Computed values

Compound; Space group; Case; Theory; Remark; Result
gold (001) surface; I4/mmm; t_film = 5.7 Å; WC+SOC; doubtful; DOS within ~0.2 eV of E_F 0.326 states/eV per atom
FeCo2Pd (110) surface; P4mm; t_film = 7.5 Å; GGA-PBE; -; "DOS within ~0.2 eV of E_F 0.977 states/eV per atom; spin polarization ratio near the Fermi energy -66.62 %; largest local magnetic moment (spin contribution) 2.973 Bohr magnetons"